Calculations on Ra$_3$HgNb$_2$O$_9$ (P$\bar{3}$m1, No. 164) with DFT (r2SCAN) yield a distance to the next valence band of 0.00 eV.